{"formula": "NiGaSn", "sg": "I4mm", "xc": "GGA-PBEsol", "density [g/cm³]": 8.030, "mean distance to the nearest neighbour [Å]": 2.583, "lattice constant a [Å]": 2.971, "lattice constant c [Å]": 11.58, "mean distance from the Ni site to its 12 nearest neighbours [Å]": 2.745}
{"formula": "Li4MoO4", "sg": "I4/m", "xc": "GGA-PBEsol", "density [g/cm³]": 3.382, "mean distance to the nearest neighbour [Å]": 1.910, "lattice constant a [Å]": 7.623, "lattice constant c [Å]": 3.172, "mean distance from the Mo site to its 4 nearest neighbours [Å]": 1.912}
{"formula": "Sc₆MgCdC₂", "sg": "Fm3̄m", "case": "(001) biaxial strain, ε = +1.5%", "xc": "GGA-PBEsol", "density [g/cm³]": 3.762, "mean distance to the nearest neighbour [Å]": 2.459, "shortest distance from C to its first shell of neighbours [Å]": 2.238, "longest distance from C to its first shell of neighbours [Å]": 2.304, "strain normal to the (001) plane [%]": -1.423}
{"formula": "ordered Sc₀.₇₅Ga₀.₂₅N", "sg": "Cmmm", "xc": "GGA-PBEsol", "density [g/cm³]": 5.004, "mean distance to the nearest neighbour [Å]": 2.184, "lattice constant a [Å]": 6.187, "lattice constant b [Å]": 8.952, "lattice constant c [Å]": 3.123, "mean distance from the Ga site to its 6 nearest neighbours [Å]": 2.198}